Calculated properties

compound	symmetry	system	theory	remark	valence band maximum below the vacuum level [eV]
(001)-oriented BaTeO₃ surface	P2₁/m	t_film = 13.5 Å	HSE06@PBE	-	6.1
Al5Ga3Te4Se4	-	sheet	PBE	doubtful	5.1